DFT results

At the DD-RSH-CAM level, Co_Bi in rhombohedral Bi2Te3 (remark: this charge state isn't settled) shows a Co–Te nearest-neighbour bond length for charge -1 of 2.87 Å and a cobalt displacement from the lattice site in the -1 charge state of 0.13 Å.